First-principles data

Within r2SCAN, the (100) face of SnInSr2 in P2_1/m (film 12.5 angstroms in thickness) is found to have a vacuum work function of 3.1 eV. Within r²SCAN+SOC, the (11-20) face of BiInAu in P6_3mc (film 9.0 angstroms in thickness) (remark: doubtful) is found to have a vacuum work function of 3.8 eV.